DFT results

Formula  Case  Theory  Remark  Lower bound on the uptake rate on W(110) relative to that on SiO₂ at 150 °C, as log10  Lower bound on the uptake rate on W(110) relative to that on SiO₂ at 250 °C, as log10  Upper bound of log_10(r_W(110)/r_SiO₂), r = uptake rate, at 150 °C  Upper bound of log_10(r_W(110)/r_SiO₂), r = uptake rate, at 250 °C
bare W(110) versus amorphous SiO2 with 4.1 OH per nm²  initial uptake of trimethylaluminium after the inhibitor bis(dimethylamino)dimethylsilane (100 Pa; a full layer wherever it stays), precursor at 10 Pa  transition-state theory on rev-vdW-DF2//r2SCAN+rVV10 (no better than guessing on published processes)  this method missed its lab check on sticking probabilities; first steps on ideal surfaces, not a film's selectivity; one patch of a glass that a learned potential made; the limits are for a further step that takes 1 s or no time; the slab has a lower form; this approach missed its lab check on selectivity; uptake on SiO2 is rough; uptake on W(110) is rough  -1.3  -1.1  8.4  7.2